DFT results

* [Ir(H2O)6]³⁺ + C6H5N3 ⇌ [Ir(C6H5N3)(H2O)5]³⁺ + H2O in water, ligand, in any protonation state: benzotriazole: ωB97M-V/SMD//B3LYP-D4 with 12 explicit outer waters (remark: this method missed its lab check; the method's mean absolute error on like measurements is 2.5 log units) log10 of the binding constant at 25 °C 9.5, standard Gibbs energy of reaction at 25 °C -54.1 kJ/mol